{"compound": "CuPd₃", "space_group": "Pmmm", "method": "PET-OMat-S (machine-learned potential)", "shear modulus (Hill average) [GPa]": 44.44, "Young's modulus (Hill average) [GPa]": 121.7, "Poisson's ratio (Hill average)": 0.370, "longitudinal speed of sound in a polycrystal [km/s]": 4.432, "transverse speed of sound in a polycrystal [km/s]": 2.016, "elastic Debye temperature [K]": 277.3}
{"compound": "HfN₅Ti₂Zr₂", "space_group": "R3̄m", "method": "SevenNet-l3i5 (machine-learned potential)", "shear modulus (Hill average) [GPa]": 124.2, "Young's modulus (Hill average) [GPa]": 318.3, "elastic constant C11 [GPa]": 391.3, "elastic constant C12 [GPa]": 156.5, "elastic constant C13 [GPa]": 175.4, "elastic constant C33 [GPa]": 390.3}
{"compound": "Li2MgSiGe2", "space_group": "R3m", "method": "PET-OMat-S (machine-learned potential)", "shear modulus (Hill average) [GPa]": 23.18, "Young's modulus (Hill average) [GPa]": 59.25, "elastic constant C11 [GPa]": 73.00, "elastic constant C12 [GPa]": 36.68, "elastic constant C13 [GPa]": 21.91, "elastic constant C33 [GPa]": 93.97}
{"compound": "MoO₆Te", "space_group": "Cmcm", "method": "PET-MAD-S 1.6 (machine-learned potential)", "shear modulus (Hill average) [GPa]": 128.2, "Young's modulus (Hill average) [GPa]": 319.0}
{"compound": "half-Heusler LuNiBi", "space_group": "F-43m", "method": "DFT-PBE", "remark": "doubtful", "shear modulus (Hill average) [GPa]": 46.14, "Young's modulus (Hill average) [GPa]": 116.7, "elastic constant C11 [GPa]": 157.4, "elastic constant C12 [GPa]": 45.38, "elastic constant C44 [GPa]": 40.52, "Poisson's ratio (Hill average)": 0.265}
{"compound": "ordered ZnS₀.₅Se₀.₅", "space_group": "P3m1", "method": "SevenNet-0 (machine-learned potential)", "shear modulus (Hill average) [GPa]": 25.50, "Young's modulus (Hill average) [GPa]": 67.38, "elastic constant C11 [GPa]": 98.41, "elastic constant C12 [GPa]": 49.25, "elastic constant C13 [GPa]": 39.75, "elastic constant C33 [GPa]": 111.2}
{"compound": "BaLi2S2", "space_group": "P-3m1", "method": "DFT (LDA)", "shear modulus (Hill average) [GPa]": 28.55, "Young's modulus (Hill average) [GPa]": 70.52, "elastic constant C11 [GPa]": 73.45, "elastic constant C12 [GPa]": 21.58, "elastic constant C13 [GPa]": 30.20}
{"compound": "NbW2Mo", "space_group": "Pm", "method": "PET-MAD-S 1.6 (machine-learned potential)", "shear modulus (Hill average) [GPa]": 94.64, "Young's modulus (Hill average) [GPa]": 243.6, "Poisson's ratio (Hill average)": 0.287, "longitudinal speed of sound in a polycrystal [km/s]": 4.737, "transverse speed of sound in a polycrystal [km/s]": 2.590, "elastic Debye temperature [K]": 338.6}
{"compound": "Fe₃Mn₂Ni₅", "space_group": "P2/m", "method": "MACE-MPA-0 (machine-learned potential)", "shear modulus (Hill average) [GPa]": 82.70, "Young's modulus (Hill average) [GPa]": 210.2, "Poisson's ratio (Hill average)": 0.271, "longitudinal speed of sound in a polycrystal [km/s]": 5.669, "transverse speed of sound in a polycrystal [km/s]": 3.178, "elastic Debye temperature [K]": 465.5}
{"compound": "WMnCo2P2", "space_group": "Pmn21", "method": "MACE-MPA-0 (machine-learned potential)", "shear modulus (Hill average) [GPa]": 100.8, "Young's modulus (Hill average) [GPa]": 252.9, "Poisson's ratio (Hill average)": 0.254, "longitudinal speed of sound in a polycrystal [km/s]": 5.529, "transverse speed of sound in a polycrystal [km/s]": 3.175, "elastic Debye temperature [K]": 464.1}
{"compound": "fcc Ag", "method": "GFN1-xTB (tight binding)", "shear modulus (Hill average) [GPa]": 23.98, "Young's modulus (Hill average) [GPa]": 67.19, "elastic constant C11 [GPa]": 133.5, "elastic constant C12 [GPa]": 102.9, "elastic constant C44 [GPa]": 32.41, "Poisson's ratio (Hill average)": 0.401, "experiment": "shear modulus = 30.3 GPa (fcc), Young's modulus = 79 GPa (fcc), C11 = 124 GPa (A1, single crystal, 298 K, adiabatic), C12 = 89.7 GPa (single crystal, 293 K, isothermal), C44 = 46.12 GPa (fcc, single crystal, 300 K), Poisson's ratio = 0.37 (fcc)"}
{"compound": "Al₃InO₈Zn₂", "space_group": "Cm", "method": "SevenNet-0 (machine-learned potential)", "shear modulus (Hill average) [GPa]": 62.56, "Young's modulus (Hill average) [GPa]": 167.0, "Poisson's ratio (Hill average)": 0.335, "longitudinal speed of sound in a polycrystal [km/s]": 7.109, "transverse speed of sound in a polycrystal [km/s]": 3.545, "elastic Debye temperature [K]": 535.2}